First-principles data

PBEsol gives the (100) surface of Ir2NiO6 in P42/mnm (4.4 Å film) (remark: doubtful) a surface energy per unit area of 1.7 J m⁻².

HISS+SOC predicts that the (10-10) surface of Ba4SiGe in R-3m (9.6 Å film) (remark: doubtful: it includes the strain energy of another functional's geometry) has a surface energy per unit area of 0.4 J m⁻².

r²SCAN+SOC predicts that the C2GaGeSc4(11-20) surface in P-6m2 (thickness t = 6.5 Å) (remark: doubtful: it includes the strain energy of another functional's geometry) has a surface energy per unit area of 1.4 J m⁻².

PBEsol predicts that the CrRh2(10-10) surface in P-62m (thickness t = 12.2 Å) has a surface energy per unit area of 2.7 J m⁻².

PET-OMAD-S+D3(BJ) (machine-learned potential) predicts that the ordered GaP0.2As0.6Sb0.2(010) surface in Cm (thickness t = 6.0 Å) has a surface energy per unit area of 0.9 J m⁻².

r²SCAN+SOC predicts that the (010) surface of NbW3Mo8 in Cmmm (14.1 Å film) has a surface energy per unit area of 3.7 J m⁻².

PBEsol gives the (100) surface of AuAsTe in P-1 (11.8 Å film) a surface energy per unit area of 0.5 J m⁻².

PBEsol predicts that the ordered PdTe0.5SeS0.5(100) surface in P21 (thickness t = 6.1 Å) has a surface energy per unit area of 0.4 J m⁻².

PBEsol gives the (001) surface of MgPd2Ag6 in C2/m (12.0 Å film) a surface energy per unit area of 1.3 J m⁻².

PBEsol+SOC predicts that the (100) surface of NdNi2Sb2 in P4/nmm (4.4 Å film) has a surface energy per unit area of 0.9 J m⁻².

vdW-DF-C09 predicts that the N5Nb2Zr3(100) surface in C2/m (thickness t = 18.4 Å) (remark: doubtful: it includes the strain energy of another functional's geometry) has a surface energy per unit area of 3.0 J m⁻².

SevenNet-0 (machine-learned potential) gives the CoGaGe(001) surface in P4/nmm (thickness t = 10.9 Å) a surface energy per unit area of 0.5 J m⁻².

r2SCAN predicts that the FeInZr2(110) surface in P4/mmm (thickness t = 6.7 Å) (remark: doubtful) has a surface energy per unit area of 1.5 J m⁻².

HSE06 predicts that the IrMgRuSn(110) surface in F-43m (thickness t = 8.9 Å) (remark: doubtful: it includes the strain energy of another functional's geometry) has a surface energy per unit area of 1.9 J m⁻².

HISS gives the (010) surface of AgInTiS3 in Cmcm (22.7 Å film) (remark: doubtful: it includes the strain energy of another functional's geometry) a surface energy per unit area of 0.4 J m⁻².

SevenNet-l3i5 (machine-learned potential) predicts that the InRh2Y2(010) surface in Immm (thickness t = 8.7 Å) has a surface energy per unit area of 1.3 J m⁻².

PBEsol gives the (010) surface of Zr2CoGa in P21/m (3.7 Å film) a surface energy per unit area of 1.9 J m⁻².

PET-OMat-S (machine-learned potential) gives the Hf4ScZn5(110) surface in P4/mmm (thickness t = 9.2 Å) a surface energy per unit area of 1.5 J m⁻².

r²SCAN+rVV10 gives the (101) surface of Rb2NiBr4Cl2 in I4/mmm (5.8 Å film) a surface energy per unit area of 0.2 J m⁻².

SevenNet-l3i5 (machine-learned potential) gives the (100) surface of CuCN2 in Cmcm (7.4 Å film) a surface energy per unit area of 0.8 J m⁻².

PBEsol gives the AgAl2V(110) surface in P4/mmm (thickness t = 7.8 Å) a surface energy per unit area of 1.6 J m⁻².

HSE06 gives the MnN3SrZr(001) surface in P21/m (thickness t = 14.6 Å) (remark: doubtful: it includes the strain energy of another functional's geometry) a surface energy per unit area of 1.4 J m⁻².

MACE-MPA-0 (machine-learned potential) gives the Fe6Ga(10-11) surface in R-3m (thickness t = 10.2 Å) a surface energy per unit area of 2.6 J m⁻².

HSE06 predicts that the AlCaCu(100) surface in Pnma (thickness t = 14.0 Å) (remark: doubtful: it includes the strain energy of another functional's geometry) has a surface energy per unit area of 1.1 J m⁻².